{"formula": "the gas-phase reaction Al(CH3CH(CH3)O)(C2H5)2 → Al(C2H5)2(CH3) + CH3CHO", "xc": "transition-state theory on ωB97M-V//PBE0-D3(BJ) with Lindemann falloff", "remark": "this method missed its lab check on main-group rates; the saddle lies below the separated products", "common logarithm of the gas-phase rate coefficient in s⁻¹ at 300 °C, N2 pressure 100 Pa": -1.5}
{"formula": "I–W pair (neutral atoms, isolated)", "case": "lowest-energy state found, with respect to the isolated atoms", "xc": "scalar-relativistic ωB97M-V", "remark": "not checked against measurements", "pair potential V(r) at r = 0.4 Å [eV]": 8447.2, "pair potential V(r) at r = 0.45 Å [eV]": 5843.5, "pair potential V(r) at r = 0.5 Å [eV]": 4178.6, "pair potential V(r) at r = 0.6 Å [eV]": 2295.2, "pair potential V(r) at r = 0.7 Å [eV]": 1316.9, "pair potential V(r) at r = 0.8 Å [eV]": 781.3}
{"formula": "rhombohedral AlH3 (aluminum hydride)", "sg": "R-3c", "xc": "RPBE//rev-vdW-DF2", "remark": "not checked against measurements", "Gf at 200 °C vs. solid Al and H2 gas at 1 bar (harmonic) [eV per atom]": 0.330, "Gf at 300 °C vs. solid Al and H2 gas at 1 bar (harmonic) [eV per atom]": 0.382, "Gf at 400 °C vs. solid Al and H2 gas at 1 bar (harmonic) [eV per atom]": 0.435}
{"formula": "wurtzite aluminum nitride", "case": "Si interstitial (Si(i)), chemical potentials referenced to the elemental phases", "xc": "rev-vdW-DF2 with HSE06 band edges", "remark": "a lower state may be missing; an unsure finite-size correction; not checked against measurements", "formation energy with the Fermi level at midgap [eV]": 7.77, "energetically most favorable charge state, Fermi level halfway between VBM and CBM [e]": 2}
{"formula": "an adlayer of CH2CHCH2 on Al/Ir-terminated IrAl(110)", "case": "1.02 nm² cell", "xc": "RPBE//rev-vdW-DF2", "remark": "not checked against measurements", "adsorbate formation energy averaged over the layer, 1.0 nm⁻², with chemical potentials set by CH4(g) and H2(g) [eV]": 3.01, "adsorbate formation energy averaged over the layer, 2.0 nm⁻², with chemical potentials set by CH4(g) and H2(g) [eV]": 3.02, "adsorbate formation energy averaged over the layer, 2.9 nm⁻², with chemical potentials set by CH4(g) and H2(g) [eV]": 3.13, "adsorbate formation energy averaged over the layer, 3.9 nm⁻², with chemical potentials set by CH4(g) and H2(g) [eV]": 3.22, "adsorbate formation energy averaged over the layer, 4.9 nm⁻², with chemical potentials set by CH4(g) and H2(g) [eV]": 3.64, "adsorbate formation energy averaged over the layer, 7.8 nm⁻², with chemical potentials set by CH4(g) and H2(g) [eV]": 4.62}
{"formula": "reaction Ru(CH2CHCH2)2(cod)(g) + 14 O2(g) → Ru(s) + 14 CO2(g) + 11 H2(g)", "case": "cod: 1,5-cyclooctadiene", "xc": "CCSD(T) with measured sublimation enthalpies", "reaction enthalpy at 298 K [eV]": -59.45}
{"formula": "gas-phase reaction SiMe3(vinyl) → SiMe3 + vinyl", "xc": "ωB97M-V//PBE0-D3(BJ)", "remark": "not checked against measurements", "BDE_298 [kJ/mol]": 426.5, "ΔG (298 K, 1 bar) [kJ/mol]": 374, "ΔG (500 K, 1 bar) [kJ/mol]": 338, "ΔG (700 K, 1 bar) [kJ/mol]": 302}
{"formula": "step in which adsorbed TaBr5 and adsorbed AlCl3 react to give adsorbed AlBrCl3 and adsorbed TaBr4 on Al-terminated Al3Ta(110)", "xc": "rev-vdW-DF2", "remark": "this method missed its lab check; close to its periodic image, so may depend on the cell's size; further bonds break past the saddle", "activation energy relative to the separately adsorbed reactants [eV]": 0.47}
{"formula": "α-cristobalite SiO2(101) surface with a single-silanol density of 4.9 nm⁻²", "case": "reaction O-SiMe3* + NH3 → O-H* + SiMe3(NH2) (inhibitor's displacement; following O-H* + SiMe3(NMe2) → O-SiMe3* + HNMe2; the grafted Si is bonded to one O of the surface), 1.63 nm² simulation cell", "xc": "transition-state theory on rev-vdW-DF2//r2SCAN+rVV10", "remark": "not checked against measurements; a higher saddle may lie on the way", "log10 k_ads→TS (k in s⁻¹) at 300 °C": -3.2, "log10 k_ads→TS (k in s⁻¹) at 400 °C": -1.0}
{"formula": "free-standing (11-20)-cut membrane of corundum-structured Al2O3 (R-3c) comprising 6 cationic layers", "case": "Miller indices based on a 4.8 × 4.8 × 13.0 Å unit cell, each surface carrying 1 extra O in peroxide form per 36 Å² cell", "xc": "LDA on r2SCAN+rVV10 geometries", "remark": "not checked against measurements", "surface energy (mean of both faces, relative to the crystal and free O2 at 0 K) [J m-2]": 2.35, "E − E(bulk R-3c corundum + free O2) at 0 K [meV per cation]": 434.9, "adsorption energy per O atom as peroxide, relative to the bare film and O2 (negative if favorable) [eV]": -0.115, "magnitude of the vacuum-level step across the film [eV]": 0.00}
{"formula": "the aqueous cleavage of the Si-N bond of SiF3-NHSiH3 (a cluster model of silicon nitride) by HF2⁻", "case": "no further explicit waters, etchant at 1 mol/L, associative path", "xc": "r2SCAN-D4/SMD//B3LYP-D4", "remark": "this method missed its lab check; with so few waters the separated reactants lie too high, so the etchant seems too reactive; ωB97M-V's Si-N barriers are far below those from measured etch rates", "Gibbs free energy of activation ΔG‡ at 25 °C for the greatest climb from the reactants or any previously reached minimum [kJ/mol]": 32.7, "log10 of the Eyring rate constant per bond (s⁻¹) at 25 °C and 1 M etchant": 7.1}
{"formula": "amorphous ternary oxide containing indium and gallium in a mole ratio of 2 to 1", "case": "In atom (neighbours O at 2.09, 2.10, 2.11, 2.17 and 2.21 Å; nearest metal Ga at 3.07 Å; 2.34 Å from the defect) at an O vacancy (charge +1; the missing O was bonded to 4 In; nearest metals In at 1.9 Å, In at 2.1 Å, In at 2.3 Å, In at 2.5 Å and Ga at 3.4 Å)", "xc": "LAK on r2SCAN geometries", "remark": "a learned potential made the glass; it may ionize in a larger cell; this form is never the stable one in HSE06", "s-projected atomic spin population (PAW sphere) [electrons]": 0.008, "p contribution to the atom's net spin in its projector augmented-wave (PAW) sphere [electrons]": 0.002, "on-site d spin population (PAW sphere) [electrons]": 0.004}
{"formula": "the reaction H2* + Br* → HBr* + H* on Si-terminated tetragonal MoSi2(112)", "xc": "r2SCAN+rVV10//rev-vdW-DF2", "remark": "not checked against measurements", "reaction energy with each species adsorbed separately [eV]": 0.79}
{"formula": "clean (110)-oriented NiAl surface", "case": "surface Ni atom (bonded to H, 6 Al and 4 Ni, and to Si of the adsorbate; level with the adsorbate-free surface's top heavy atom; one of 2 alike) beside intact adsorbed SiH2(NMe2)2, adsorbate coverage of 1.08 per nm²", "xc": "PBEsol ΔSCF on r2SCAN+rVV10 geometries", "remark": "its lab check passed, but had no case like this", "EB(Ni 2p3/2) (EF = 0, calibrated to one experimental line) [eV]": 853.33, "Ni 2p3/2 BE shift from the substrate signal [eV]": 0.46}
{"formula": "Kr–Tc pair (neutral atoms, isolated)", "case": "lowest-energy state found, with respect to the isolated atoms", "xc": "scalar-relativistic LDA", "remark": "not checked against measurements", "pair potential V(r) at r = 2.2 Å [eV]": 0.929, "pair potential V(r) at r = 2.4 Å [eV]": 0.312, "pair potential V(r) at r = 2.6 Å [eV]": 0.003, "pair potential V(r) at r = 2.8 Å [eV]": -0.109, "pair potential V(r) at r = 3 Å [eV]": -0.138}
{"formula": "wz-GaN with Si and compensating vacancies on 12.5% and 4.17% of the cation lattice sites, respectively", "case": "fully relaxed, one Ga40Si6N48 SQS, uniform switching through the layered hexagonal (P6_3/mmc) structure", "xc": "DFT-r2SCAN", "remark": "the same calculation in r2SCAN+rVV10 missed its lab check; real films switch at far lower fields", "forward intrinsic coercive field (maximum-slope estimate from the switching path) [MV/cm]": 39.1, "intrinsic coercive field from the maximum slope of the switching path, backward [MV/cm]": 37.9}
{"formula": "Si", "sg": "Fd-3m", "case": "Co on Si's site at the Frank partial of interstitial type, Burgers vector 1/3⟨111⟩, line along ⟨110⟩, fault plane (111), core structure: 5/7 ring, with every atom fourfold, one defect per 15.4 Å of line", "xc": "dielectric-dependent r2SCAN hybrid on r2SCAN geometries", "remark": "the same calculation in r2SCAN missed its lab check", "dislocation binding energy with the Fermi level at the middle of the band gap, positive if attractive, defect charge -1 in the bulk and 0 at the dislocation core [eV]": 1.47}
{"formula": "amorphous Al2O3 film on a β-Ga2O3(-201) substrate", "case": "Ga atom (bonded to 5 O at 1.88 to 2.08 Å; 0.4 Å into the β-Ga2O3 from the interface) in a stack", "xc": "HSE06 ΔSCF", "remark": "atoms' shifts narrowly missed their lab check; one small model of the interface; the glass has partly ordered", "ΔBE of Ga 2p (reference: mean line inside β-Ga2O3) [eV]": -0.01}
{"formula": "a shorted capacitor of polar (Pca21) Hf0.5Zr0.5O2 (001) between Ti-ended TiN(111) electrodes", "case": "8 cation planes thick, ordered alloy, rock-salt TiN strained to fit the film, abrupt single-domain model, polarization counted from cubic fluorite, polarized from bottom to top, with one O vacancy between cation planes 4 and 5 from the bottom, on a site that is fourfold in the bulk, one per 79 Å², neutral cell, planes counted from the interface that the polarization points away from", "xc": "r2SCAN+rVV10", "remark": "not checked against measurements; the film became distorted at an interface", "ΔE_band relative to EF at cation plane no. 1 (defective − defect-free) [eV]": 0.00, "ΔE_band relative to EF at cation plane no. 2 (defective − defect-free) [eV]": -0.01, "ΔE_band relative to EF at cation plane no. 3 (defective − defect-free) [eV]": -0.01, "ΔE_band relative to EF at cation plane no. 4 (defective − defect-free) [eV]": 0.07, "ΔE_band relative to EF at cation plane no. 5 (defective − defect-free) [eV]": 0.07, "ΔE_band relative to EF at cation plane no. 6 (defective − defect-free) [eV]": -0.02}
{"formula": "displacement of H2O from [Ir(NH3)(H2O)5]³⁺ by NH3 to form [Ir(NH3)2(H2O)4]³⁺ in aqueous solution", "xc": "PBE0-D3(BJ)/SMD//B3LYP-D4 with no outer waters", "remark": "the same calculation in ωB97M-V/SMD missed its lab check; the method's mean absolute error on like measurements is 8.8 log units", "log₁₀ K_bind (25 °C)": 16.0}
{"formula": "InGaZnO4 (amorphous, quench rate = 3 K/ps)", "case": "In atom (bonded to 5 O; 2.82 Å from the defect) at an O vacancy (charge +2; the missing O was bonded to 2 In, 1 Ga and 1 Zn; nearest metals In at 2.0 Å, Zn at 2.1 Å, Ga at 2.3 Å, In at 2.8 Å and In at 2.8 Å)", "xc": "HSE06 on r2SCAN geometries", "remark": "such values missed their lab check, which had only other elements; a learned potential made the glass; includes a lasting rearrangement of the glass", "C_Q(¹¹⁵In) [MHz]": 90}
{"formula": "gas-phase oxidative addition MoCp2 + SiH4 → MoH(SiH3)Cp2", "xc": "ωB97X-D3(BJ)", "change in entropy from reactants to products at 298 K and 1 bar [J/(mol K)]": -175.2, "ΔZPE_rxn [kJ/mol]": 17.1}
{"formula": "clean Si0.5Ge0.5(001)-2×1", "case": "band of the symmetric As-H stretch of AsH2 bonded to Si (one mode per cell) at the reacting site after the step AsH3(g) → AsH2* + H* (at the two atoms of one dimer (bare Si and bare Si)), 2.5 nm² cell", "xc": "DFT-PBEsol", "remark": "the product may have lower forms", "mean internuclear distance r of the bonds taking part in the stretch [angstrom]": 1.538}
{"formula": "monolayer H-MoTe2 on a polar monolayer of α-In2Se3", "case": "2×2 on √3×√3 cells, rotated by 30°, the polar layer strained to fit, the polar layer's dipole towards H-MoTe2, which lies on its fourfold side", "xc": "r2SCAN+rVV10", "remark": "not checked against measurements", "valence band offset (H-MoTe2's edge minus the polar layer's) [eV]": 0.332, "valence band edge of H-MoTe2 relative to the vacuum below the polar layer [eV]": -6.448, "conduction band offset (H-MoTe2's edge minus the polar layer's) [eV]": 0.266, "conduction band edge of H-MoTe2 relative to the vacuum below the polar layer [eV]": -5.262}